{"formula": "InZnPt2", "sg": "#139", "xc": "r2SCAN", "N_5d(EF) of Pt in states/(eV·Pt atom)": 0.17, "N_3d(EF) of Zn in states/(eV·Zn atom)": 0.006, "N_5s(EF) of In in states/(eV·In atom)": 0.050, "N_5p(EF) of In in states/(eV·In atom)": 0.29}